Calculated properties

bare tungsten(110), pyridine adsorbed, 1.13 nm² of surface per supercell / transition-state theory on optB88-vdW//r2SCAN+rVV10 (remark: not checked against measurements) / activation energy for molecular desorption from the Arrhenius equation at 250 °C: 2.64 eV / log10 of the rate coefficient for molecular desorption in s⁻¹ at 150 °C: -12.9 / log10 of the rate coefficient for molecular desorption in s⁻¹ at 250 °C: -6.9 / log10 of the rate coefficient for molecular desorption in s⁻¹ at 350 °C: -2.9 / log10 of the rate coefficient for molecular desorption in s⁻¹ at 450 °C: 0.0